r2SCAN with the gap of HSE06, with independent particles predicts that Be$_2$Si$_3$CN$_4$ [P$\bar{4}$m2] has a highest principal refractive index n$_{max}$ (λ → ∞) of 2.14 and a single-oscillator energy E$_0$ of 10.4 eV.

r2SCAN+U gives the (1 0 0) surface of Lu$_3$BiMo$_2$O$_{12}$ [P2/c] an ionization potential of 6.60 eV.